Computed values

When ZrTiGe2O8 (Immm) is calculated with hybrid DFT (HSE06), the calculated smallest direct gap is 3.092 eV.